{"formula": "tetragonal MoGaAs", "sg": "I4mm", "xc": "DFT-PBEsol", "lattice constant a [Å]": 3.281, "lattice constant c [Å]": 8.346}